First-principles data

* F-for-O substitution in amorphous Ga-Zn oxide with 1 Ga to every 1 Zn, O position with first-shell Ga at 1.80, 1.83 Å and Zn at 1.95 Å in the undefected host, EF at the CB minimum, (1/2)F2 and (1/2)O2 as energy references: HSE06 (remark: a learned potential made the glass; not checked against measurements; one site in one model) formation energy of the defect in the +1 charge state -0.19 eV, formation energy of the defect in the -1 charge state 0.66 eV